DFT results

| Compound | Case | Functional | Remark | Harmonic O–H bond-stretching wavenumber [cm-1] | O-H bond length [Å] | net charge on H by Bader partitioning [e] |
|---|---|---|---|---|---|---|
| interstitial H in amorphous InGaZnO4 (cooled at 3 K/ps) | charge -1, as a hydroxyl whose O is bonded to Ga at 1.83 Å, Zn at 1.97 Å, with the next O 1.65 Å from H | DFT-r2SCAN | a learned potential made the glass; this method's wavenumbers just missed their lab check | 2969 | 1.002 | 0.63 |